the study of doping limits (r2SCAN+rVV10, against HSE06's band edges) gives SnGeTeS [R3m] a p-type pinning energy relative to the VBM of -0.45 eV and an n-type pinning energy below the CBM of 0.45 eV.